When Ca2CdZnTe2Se2 (#25) is calculated with DFT-HSE06, the theoretical band gap is 1.97 eV.
We ran PET-OMat-S (machine-learned potential) on LaCd3Al2 (#191) and found that its ΔH_f is -0.16 eV atom⁻¹.
When Ga4AlN2As3 (#160) (under biaxial strain of +1% in the (0001) plane, other dimensions fixed) is calculated with r2SCAN+D3(BJ), the near-Fermi-level density of states (DOS, window half-width ≈ 0.2 eV) is 0.093 states/eV per atom.
We ran BEEF-vdW on RbAlSe2 (#166) and found that its c13 is 18.74 GPa, its c33 is 83.14 GPa, its c44 is 22.16 GPa, its Poisson's ratio from the Hill-averaged bulk and shear moduli is 0.265, its polycrystalline longitudinal sound velocity is 4.056 km/s and its polycrystalline shear wave velocity is 2.293 km/s.